Computed values

PBE run on trigonal Si7C (P3m1), +1.6% uniaxial strain parallel to [11-20] finished: average Poisson strain = -0.359 %
PET-OMat-S (machine-learned potential) run on rhombohedral LiSnTeSe (R3m) finished: mean atomic volume = 25.4 Å^3/atom
GFN1-xTB (tight binding) run on hexagonal B6N5As (P-62m) (remark: without LO-TO splitting) finished: maximum zone-center phonon frequency (no LO-TO splitting) = 1386 cm^-1
PBE run on orthorhombic ordered Hf0.25Ti0.25Zr0.5S2 (C222), (100) plane strained biaxially by -1.5% finished: mean atomic volume = 22.9 Å^3/atom
PET-MAD-S 1.6 (machine-learned potential) run on rhombohedral Mg2AsCl (R3m) finished: formation energy = -1.03 eV atom⁻¹
optB88-vdW run on orthorhombic ZnB4Sn (Pmmm), under 16 GPa pressure finished: mean density of states in a window of roughly ±0.2 eV centred on E_F = 0.186 states/eV per atom
PBE run on cubic Ni2InSn (Fm-3m) finished: mean atomic volume = 15.9 Å^3/atom
r2SCAN run on cubic Ba2CrSeO6 (Fm-3m) finished: magnetization M = 0.37 μB/atom
PBEsol run on Al3AsBi2 (P3m1), on the lattice of Al3AsSb2 finished: softest optical mode frequency at q = 0 (negative if unstable) = 27.06 cm^-1
MACE-MPA-0 (machine-learned potential) run on L12 Fe3Ni (Pm-3m) finished: Voigt–Reuss–Hill shear modulus = 46.36 GPa, modulus of elasticity (Hill average) = 124.5 GPa, elastic tensor component C11 = 152.1 GPa, elastic tensor component C12 = 121.2 GPa, elastic tensor component C44 = 92.70 GPa, isotropic Poisson ratio (VRH) = 0.342
r2SCAN run on rhombohedral ordered LiTa0.5Nb0.5O3 (R3) finished: theoretical min. direct gap = 4.629 eV
PBE+D3(BJ) run on In2PI (R3m), on the lattice of In2PBr (remark: doubtful) finished: electron effective mass m* = 0.30 m_0
vdW-DF-C09 run on fluorite CdF2, -3% uniaxial strain parallel to [110] (remark: doubtful) finished: hole effective mass (harmonic mean over directions) = 2.748 m_0
SevenNet-l3i5+D3(BJ) (machine-learned potential) run on monoclinic Mg3Cd3S4Se2 (Cm) finished: mean atomic volume = 19.6 Å^3/atom
PBEsol+SOC run on hexagonal YZn5 (P6/mmm) finished: mean density of states in a window of roughly ±0.2 eV centred on E_F = 0.318 states/eV per atom
r²SCAN+D3(BJ) run on La2GeI2 (R-3m) finished: bulk modulus B = 24 GPa